DFT results

We ran r2SCAN on Sc2Pt2SnSb in No. 115 and found that its density is 9.27 g/cm^3, its energy above the lowest-energy combination of other phases is -8 meV per atom, its cohesive energy per atom is 5.42 eV per atom and its DOS at EF is 0.53 per eV per atom.
We ran r2SCAN on Zr5Si2C2N6 in No. 166 and found that its heat of formation is -1.41 eV per atom.
We ran r2SCAN+U+rVV10 on Co4(HPO2Cl)(H2PO2)3Cl4·4H2O in No. 1 and found that its heat of formation is -1.17 eV per atom.
We ran band alignment in G0W0 (on r2SCAN's bands) on the (010) surface of LiSbO2 in C2/c and found that its G0W0 ionization potential of the most stable surface is 6.33 eV and its electron affinity χ at the G_0W_0 level is 2.75 eV.
We ran r2SCAN on PbBi2S4 in No. 166 and found that its calculated E_gap is 1.27 eV.
When the (100) surface of CoNiSi2 in P21 (no spin) is calculated with PBEsol, the WF is 4.83 eV.
We ran r2SCAN+rVV10 on Li2BiTaO6 in No. 7 and found that its mean atomic volume is 10.9 Å³/atom.
When C15 TaCo2 is calculated with r2SCAN, the heat of formation is -0.10 eV per atom.
We ran r2SCAN on BaSr3Be4F16 in No. 6 and found that its magnetic moment is 0.00 Bohr magnetons per atom.
When Zr3AlO in No. 63 is calculated with r2SCAN, the shear modulus of elasticity is 82 GPa and the E is 207 GPa.
When BiGeSbO6 in No. 149 is calculated with the study of doping limits (r2SCAN, against HSE06's band edges), the lowest Fermi level attainable by p-type doping, referenced to the VBM is 1.25 eV and the n-type Fermi-level limit below EC is 1.43 eV.
When TiSi2O6 in No. 15 is calculated with HSE06, the calculated min. direct gap is 5.25 eV.